Computed values

When Al2GeS [I-42d] is calculated with r2SCAN+rVV10, the ρ is 3.03 g/cm³, the signed distance to the hull of all other phases (positive above) is 47 meV/atom and the atomisation energy per atom is 4.16 eV/atom.
We ran r2SCAN on the (130) surface of Sr12Ga14O33 (strontium gallium oxide) [I-4] and found that its surface energy per unit area is 0.9 J/m².
When Ge2AsTe4 [C2/m] is calculated with r2SCAN+rVV10, the cell volume per atom is 28 Å^3/atom.
We ran r2SCAN+rVV10 on the (11-1) surface of Ag3SeF2 [P21/c] and found that its valence band maximum below the vacuum level is 6.0 eV.
We ran r2SCAN on RuAl2 [I4/mmm] and found that its ρ is 6.26 g/cm³, its signed distance to the hull of all other phases (positive above) is 20 meV/atom, its atomisation energy per atom is 5.24 eV/atom and its density of states at the Fermi energy is 0.04 per eV per atom. As measured, RuAl2 (Fddd) has a density of 6.206 g/cm³ (X-ray).
We ran r2SCAN on Rb2SeCl4 [P4/mmm] and found that its magnetic moment is 0.0 μ_B/atom.
When alumotantite (AlTaO4) is calculated with HSE06 (on a learned potential's structures, which DFT didn't relax again where its forces were small, with any size correction from that potential's own relaxations, and in HSE06's lattice) (remark: here with no correction for the supercell's size), the V_O diffusion barrier E_mig for transport in all three directions at the HSE06 level is 1.97 eV.
We ran r2SCAN+rVV10 on KCuSc2Se4 [Cmcm] and found that its bulk modulus is 57 GPa.